When NiSmSrO4 [I4mm, tetragonal] is calculated with r2SCAN meta-GGA, the density ρ is 6.93 g/cc and the N(E_F) is 0.079 per eV per atom.
When TaCuBa2O6 [Fm-3m, cubic] (temperature: 300) is calculated with r²SCAN+U (remark: without scattering by spins), the lattice thermal conductivity along the most conductive direction at room temperature (BTE, r2SCAN+U) is 7.30 W m⁻¹ K⁻¹, the r2SCAN+U BTE mean phonon thermal conductivity at room temperature neglecting phonon-isotope scattering is 7.34 W m⁻¹ K⁻¹, the BTE-calculated LTC along the a axis at room temperature using r2SCAN+U is 7.30 W m⁻¹ K⁻¹, the b-axis κ_L at room temperature from the phonon BTE with r2SCAN+U is 7.30 W m⁻¹ K⁻¹ and the κ_ph ∥ c (300 K, BTE, r2SCAN with Hubbard U) is 7.30 W m⁻¹ K⁻¹.
When the (10-13) surface of Sc2Tc3Ru [P63/mmc] is calculated with r2SCAN meta-GGA, the γ_surf is 2.36 J/m^2.
When Hg7Ge5F18 [P321] is calculated with r²SCAN+D4, the density ρ is 6.92 g/cc and the E_compound − E_competing phases is 53 meV atom⁻¹.